{"compound": "Mg₂Zn₂S₃Te", "space_group": "Amm2, #38", "method": "HSE06 hybrid DFT", "calculated energy band gap [eV]": 2.00}